{"formula": "AlCu₂Ru", "sg": "F-43m", "xc": "HSE06", "lowest optical phonon at the zone centre (negative if imaginary) [cm⁻¹]": 174.5}
{"formula": "ZnMg₂O₃", "sg": "P3m1", "xc": "HSE06+BSE", "refractive index at 589 nm with excitons": 1.888}
{"formula": "Sn₂AuCu₂", "sg": "P3m1", "xc": "r2SCAN+SOC", "theoretical band gap [eV]": 0.00}
{"formula": "Au₂Nb", "sg": "P6/mmm", "case": "P = 8 GPa", "xc": "optB86b-vdW", "remark": "without LO-TO splitting", "highest zone-center phonon [cm⁻¹]": 188}
{"formula": "SnCu₂Au₂Sb", "sg": "I4mm", "xc": "HSE06", "volume [Å³ per atom]": 18.5}
{"formula": "Zn₃CdTeSe₃", "sg": "Pm", "xc": "PBEsol", "volume [Å³ per atom]": 25.0}
{"formula": "vacancy-ordered double perovskite HfCs₂Cl₆", "xc": "PET-OMat-S (machine-learned potential)", "lowest optical phonon at the zone centre (negative if imaginary) [cm⁻¹]": 35.09}
{"formula": "Cu₅Ni", "sg": "P-6m2", "xc": "r2SCAN", "density of states within about 0.2 eV of the Fermi level [states/eV per atom]": 0.447, "Drude plasma energy (mean over directions) [eV]": 7.010, "Drude plasma energy (in the basal plane) [eV]": 7.452, "Drude plasma energy (along c) [eV]": 6.030, "resistivity times mean free path, ρλ (mean over directions) [10⁻¹⁶ Ω m²]": 7.283, "resistivity times mean free path, ρλ (in the basal plane) [10⁻¹⁶ Ω m²]": 6.204}
{"formula": "PtCoW", "sg": "Imm2", "case": "uniaxial [010] strain of -2%", "xc": "r2SCAN", "theoretical band gap [eV]": 0.00}
{"formula": "Al₂SiS", "sg": "I-42d", "case": "uniaxial [100] strain of +2%, laterally clamped", "xc": "r2SCAN", "theoretical smallest direct gap [eV]": 1.773}
{"formula": "Y₃LaSe₈", "sg": "Cm", "xc": "WC", "remark": "doubtful: it includes the strain energy of another functional's geometry", "formation energy [eV per atom]": -1.66}
{"formula": "Ga₂MgS₃Se", "sg": "P1", "xc": "SevenNet-l3i5 (machine-learned potential)", "lowest optical phonon at the zone centre (negative if imaginary) [cm⁻¹]": 90.11}
{"formula": "WNi6Sn", "sg": "P4/mmm", "xc": "PET-OMat-S (machine-learned potential)", "remark": "without LO-TO splitting", "highest zone-center phonon [cm⁻¹]": 254}
{"formula": "MgGeO2", "sg": "P63mc", "xc": "rVV10", "remark": "doubtful", "electron effective mass [electron masses]": 0.58}
{"formula": "Br₂ICl", "sg": "C2/m", "case": "biaxial ε_∥ = -1.5%, (001) plane", "xc": "HSE06+D3", "longest distance from Br to its first shell of neighbours [Å]": 2.706, "strain normal to the (001) plane [%]": 1.424}
{"formula": "rhombohedral TiBaO₃", "xc": "r2SCAN", "theoretical band gap [eV]": 2.88, "measured": "TiBaO3 (P4mm): band gap = 3.3 eV (n-type)"}
{"formula": "InAg₂SrGe", "sg": "Imm2", "xc": "PBEsol", "elastic Debye temperature [K]": 221.5}
{"formula": "CuEuSF", "sg": "P4/nmm", "xc": "PBEsol", "magnetic moment [μB per atom]": 1.75}
{"formula": "HfTa3N4", "sg": "Pmmm", "xc": "PBEsol", "remark": "without LO-TO splitting", "highest zone-center phonon [cm⁻¹]": 600}
{"formula": "Al₄Pt", "sg": "R-3m", "case": "keeping the NiAl₄ lattice", "xc": "HSE06", "density of states within about 0.2 eV of the Fermi level [states/eV per atom]": 0.274}
{"formula": "CaRhZn2", "sg": "R3m", "xc": "r2SCAN", "density [g/cm³]": 5.608, "mean distance to the nearest neighbour [Å]": 2.614, "lattice constant a [Å]": 4.302, "lattice constant c [Å]": 15.17, "mean distance from the Rh site to its 10 nearest neighbours [Å]": 2.804}
{"formula": "WMo2", "sg": "Fmmm", "xc": "vdW-DF2", "remark": "without LO-TO splitting", "highest zone-center phonon [cm⁻¹]": 219}
{"formula": "ZnCd3Zr4Bi4", "sg": "I4mm", "xc": "PET-OMat-S (machine-learned potential)", "formation energy [eV per atom]": -0.21}
{"formula": "InAl2P2N", "sg": "I-4m2", "xc": "r2SCAN+rVV10", "theoretical band gap [eV]": 0.67}